| crystal | symmetry | case | theory | remark | result |
|---|---|---|---|---|---|
| Sr-Ca-Au-Ag compound SrCaAuAg | - | slab model of the (110) surface, about 8 Å thick, with Zn for the outermost Ag | HSE06 hybrid DFT | - | vacuum work function 2.69 eV |
| Ti-Mo compound Ti4Mo3 | #166 | - | EAM (force field) | - | elastic stiffness coefficient c44 54.95 GPa; Poisson's ratio (Hill) 0.308; isotropic aggregate VP 5.913 km s⁻¹; transverse sound velocity vt of the polycrystalline aggregate 3.112 km s⁻¹; Debye characteristic temperature from elastic data 404.4 K |
| La5Si3O | #193 | S-on-O substitution (SO), 1 in 4 | r2SCAN meta-GGA | doubtful | substitutional energy 1.69 eV |
| perovskite LuGaO3 | #62 | (100) surface, 5.5 Å film | HSE06 hybrid DFT | - | surface formation energy 1.33 J/m2 |
| Pd6MnNiS8 (palladium manganese nickel sulfide) | #10 | - | DFT (PBEsol) | - | density of states within about 0.4 eV of the Fermi energy 0.294 states/eV per atom; spin polarisation of the electronic states near the Fermi level -33.09 %; maximum local spin moment 3.522 Bohr magnetons; mixing energy relative to Pd3NiS4 and Pd3MnS4 in the P42/m structure 0.621 meV per atom |
| Sr2Pd4GeAs3 | #21 | La-on-Sr substitution (LaSr), 1 in 6 | DFT (PBEsol) | - | substitutional energy -0.89 eV |
| ordered Cd0.5Hg0.375Zn0.125S | #6 | - | DFT (PBEsol) | - | heat of formation -0.49 eV atom⁻¹ |
| Y-In-Sn compound YInSn | #156 | (11-20) surface, 9.1 Å film | r2SCAN meta-GGA | - | surface formation energy 0.58 J/m2 |
| Cd2ZnS2Te | #44 | - | PET-MAD-S 1.6 (machine-learned potential) | - | lowest q = 0 optical phonon frequency ν_opt (minus sign if imaginary) 45.35 cm^-1 |
| Eu2IrPt3 | R-3m | - | mBEEF | doubtful: it includes the strain energy of another functional's geometry | heat of formation -0.91 eV atom⁻¹ |
| Mg-Au-In compound MgAuIn | #189 | neutral In vacancy defect (VIn), 27-atom cell, from the pure elements | PET-OMat-S (machine-learned potential) | - | defect formation enthalpy ΔHf 0.77 eV |
| InGaTe5 | Cmc21 | - | DFT-LDA | doubtful: it includes the strain energy of another functional's geometry | mixing energy relative to Ga2Te5 and In2Te5 in the Cmc21 structure 3.413 meV per atom |
| BeCdZn2S4 (beryllium cadmium zinc sulfide) | #8 | Se-on-S substitution (SeS) (site 1 of 8), 1 in 16 | RS-DDH | - | calculated largest eigenvalue gap in the neighborhood of the Fermi level 3.072 eV; calculated highest occupied to lowest unoccupied eigenvalue gap 3.072 eV |
| W-Mn compound W4Mn | #87 | - | r2SCAN meta-GGA | - | density of states within about 0.2 eV of the Fermi energy 0.719 states/eV per atom; spin polarisation of the electronic states near the Fermi level 47.09 %; maximum local spin moment 2.739 Bohr magnetons |
| RbTbS2 (rubidium terbium sulfide) | #166 | - | DFT (PBEsol) | - | total magnetic moment per atom 1.50 μB per atom |
| Ta-Ru-Co compound Ta2RuCo5 | #65 | Ni-on-Ru substitution (NiRu), 1 in 4 | r2SCAN meta-GGA | - | density of states within about 0.4 eV of the Fermi energy 0.885 states/eV per atom |